Crystal; Symmetry; Functional; Theoretical direct band gap [eV]; Polycrystalline shear modulus in the Voigt-Reuss-Hill approximation [GPa]; Polycrystalline Young's modulus (Hill) [GPa]; Hill-averaged Poisson ratio; Longitudinal wave velocity of the polycrystalline aggregate [km s⁻¹]; Transverse elastic wave velocity in the polycrystal [km s⁻¹]
KGe2H3O5; P1; hybrid DFT (HSE06); 3.128; 13.65; 36.45; 0.335; 4.530; 2.256